Calculated properties

formula & theory & remark & Schottky barrier to the conduction band [eV] & Schottky barrier to the valence band [eV] \\
\hline
IrSi on Si(001), with segregated Ti & r2SCAN with HSE06 band edges & this method failed its lab check & 0.60 & 0.52 \\
Pt$_5$Se$_4$(001)/CaF$_2$(110) & r2SCAN+rVV10 with HSE06 band edges & this method failed a lab check: a barrier's change between two metals on one substrate & 5.14 & 4.36 \\